Calculated properties

When TiGa23Al8Sb32 (Cmm2) is calculated with r²SCAN+rVV10, the bulk modulus is 56 GPa.
When ZnRe3N6 (P6_3/mcm, hexagonal) is calculated with DFT-PBEsol, the bulk modulus is 179 GPa.
We ran DFT (r2SCAN) on Rb2HfGeO5 (Cmcm) and found that its bulk modulus is 117 GPa.
We ran r²SCAN+rVV10 on Ga5As4 (I-4m2) and found that its bulk modulus is 69 GPa.
When ordered K0.25Li0.75MgVSi4O12 (P-1, triclinic) is calculated with DFT (r2SCAN), the bulk modulus is 52 GPa.
When barium tetragermanate-type BaSi4O9 (P321, trigonal) is calculated with DFT (r2SCAN), the bulk modulus is 121 GPa.
When MnZn5In11AlSn6Sb24 (P1, triclinic) is calculated with r²SCAN+rVV10, the bulk modulus is 48 GPa.
We ran DFT (r2SCAN) on Al12Hf35N25 (C2/m, monoclinic) and found that its bulk modulus is 201 GPa.
We ran DFT-PBEsol on AgAsSe2 (P-1, triclinic) and found that its bulk modulus is 22 GPa.
We ran r²SCAN+U on W2MoO9 (P-1, triclinic) and found that its bulk modulus is 82 GPa.
We ran DFT (r2SCAN) on Zn4Be3Si3O12 (P-43n, cubic) and found that its bulk modulus is 75 GPa.
We ran DFT (r2SCAN) on K2Cu2HfTe4 (C222, orthorhombic) and found that its bulk modulus is 25 GPa.
When ordered MnCoNiSn0.5Ge0.5 (Pmmm, orthorhombic) is calculated with DFT (r2SCAN), the bulk modulus is 167 GPa.
We ran r²SCAN+rVV10 on PdSe (P4_2/m, tetragonal) and found that its bulk modulus is 109 GPa.
We ran r²SCAN+rVV10 on InGa3(BO3)4 (C2/c) and found that its bulk modulus is 203 GPa.
When Zr6ON6 (P3m1, trigonal) is calculated with DFT (r2SCAN), the bulk modulus is 228 GPa.